According to rev-vdW-DF2, CH3CC adsorbed on the Al-terminated θ-CuAl2(001) surface (remark: the surface itself rearranges) has a net charge of the adsorbed species by Bader analysis of -2.41 e, a ΔΦ (after minus before adsorption) at one adsorbate per 1.46 nm² of -0.08 eV and a harmonic ν_max of the adsorbate of 2980 cm-1. At the rev-vdW-DF2//r2SCAN+rVV10 level, the reaction RuCp2 → C10H9Ru* + H* (by C-H scission, on the surface's metal atoms; RuCp2 = bis(cyclopentadienyl)ruthenium) at a full inhibitor layer of butanethiol (bound by BuSH → C4H9S* + ½ H2; 5.6 per nm²) on clean (100)-oriented TiN surface (1.78 nm² periodic slab model) (remark: not checked against measurements; from a constrained structure, not a true saddle; the inhibitors move aside, over an unknown barrier; the reference layer relaxed to a lower form) shows a ΔETS (vs. separated reactants) of 5.69 eV, an activation barrier from the adsorbed state of 6.08 eV and a TS energy on the inhibited surface relative to that on the uninhibited surface, each at its best site of 4.85 eV. At the r2SCAN+rVV10 level, a slab model of the tetragonal Hf0.5Zr0.5O2 (101) surface (P42/nmc, free-standing, 5 cation layers) (Miller indices referred to a 3.6 × 3.6 × 5.2 Å cell, alternating Hf and Zr planes, 3 HCl adsorbed per 45 Å² cell on each surface) (remark: not checked against measurements; it may have no barrier to the lower form; only metastable) shows a surface excess stress parallel to the cell edge of length 7.16 Å (positive values indicate tension) of -2.47 N/m, a surface stress σs perpendicular to the 7.16 Å cell vector (negative if compressive) of 0.01 N/m and a magnitude of the surface shear stress along the 7.16 Å cell edge of 0.63 N/m. According to r2SCAN+rVV10, sphalerite-type Ga0.75Sc0.25N with La occupying 4.17% of the cation sublattice (no applied stress, one SQS realization with cell contents Ga34Sc12La2N48) has a CN_eff(Ga) of 4.0, a mean bond length of gallium atoms of 1.964 angstrom, a CN_eff(Sc) of 4.0, a mean bond length of scandium atoms of 2.074 angstrom, a CN_eff(La) of 4.0 and a mean bond length of lanthanum atoms of 2.318 angstrom.